HSE06 on r²SCAN+rVV10 geometries predicts that cubic rocksalt (B1) GaN with 16.7% lutetium substitution on the cation sublattice (zero pressure, one Ga40Lu8N48 SQS) (remark: not checked against measurements) has a valence band top measured from that of the wurtzite phase, using anion alignment of 0.52 eV and a conduction-band offset relative to the wurtzite phase, aligned at the anions of -0.45 eV.